Simulation summary

CePo$_{3}$Yb [Cmcm] was studied in r²SCAN+rVV10, where its formation energy equals -1.28 eV/atom.
SrCaAu$_{2}$Al$_{2}$ intermetallic [P$\bar{3}$m1] was studied in DFT-r2SCAN, where its permittivity at 633 nm (ε1) equals -14 and its permittivity at 633 nm (ε2) equals 12.
Fe$_{4}$Rh$_{5}$In intermetallic [P4/mmm] was studied in DFT-r2SCAN (remark: metallic, and in good metals electrons carry most of the heat), where its bulk over shear modulus equals 2.33, its longitudinal sound speed equals 5.58 km/s, its transverse sound speed equals 2.91 km/s, its mean sound speed equals 3.26 km/s, its Debye temperature equals 402 K and its minimum lattice thermal conductivity equals 1.1 W/(m K).
CuAu$_{8}$Zn$_{2}$ intermetallic [C2/m] was studied in DFT-r2SCAN, where its permittivity at 633 nm (ε1) equals -14 and its permittivity at 633 nm (ε2) equals 4.8.
Within r²SCAN+rVV10, K2CaInSb2 [Ibam] is found to have a plasma frequency of 2.04 eV, a rms Fermi velocity of 5.13 ×10⁵ m/s, a resistivity times mean free path of 61.8 ×10⁻¹⁶ Ω m², a lowest plasma frequency of 0.62 eV, a highest plasma frequency of 2.94 eV and a resistivity times mean free path along best axis of 31.8 ×10⁻¹⁶ Ω m².
Zr$_{2}$Zn$_{3}$ intermetallic [P4/mbm] was studied in DFT-r2SCAN, where its permittivity at 633 nm (ε1) equals -2.0 and its permittivity at 633 nm (ε2) equals 26.
Within r²SCAN+rVV10, Cs3CaNp3S8 [R-3m] is found to have a sizes of spin moments (with spin-orbit coupling, Np) of 3.04 μB and a net spin moment (with spin-orbit coupling) of 9.59 μB per formula unit.
the manganese cobalt boride MnCoB$_{2}$ [Pmn2$_{1}$] was studied in DFT-r2SCAN, where its formation energy equals -0.34 eV/atom.
Within DFT-r2SCAN, La$_{4}$Pd$_{3}$Zn intermetallic [Pmm2] is found to have an electrons per atom (filled shells, La 5d) of 2.2, a band centre from the Fermi level (filled shells, La 5d) of -1.89 eV, an electrons per atom (filled shells, La 4f) of 0.2, a band centre from the Fermi level (filled shells, La 4f) of -1.92 eV, an electrons per atom (filled shells, Pd 4d) of 9.2 and a band centre from the Fermi level (filled shells, Pd 4d) of -3.35 eV.
Within DFT-r2SCAN, La2Ni4Ge3Si [P-4m2] is found to have a resistivity times mean free path along worst axis of 24.8 ×10⁻¹⁶ Ω m².
half-Heusler BiPdTb was studied in r²SCAN+rVV10, where its electron density of states mass equals 2.3 m_e, its effective density of conduction states at 300 K equals 9e+19 per cm³, its distance to the next conduction band equals 1.07 eV, its hole mass equals 0.20 m_e, its hole density of states mass equals 0.59 m_e and its effective density of valence states at 300 K equals 1.1e+19 per cm³.
Within DFT-r2SCAN, V$_{5}$W$_{5}$Mo$_{2}$ intermetallic [C2/m] is found to have an interband ε2 (0.5 eV) of 82, an interband ε2 (0.75 eV) of 47, an interband ε2 (1 eV) of 36, an interband ε2 (1.25 eV) of 33, an interband ε2 (1.5 eV) of 30 and an interband ε2 (2 eV) of 25.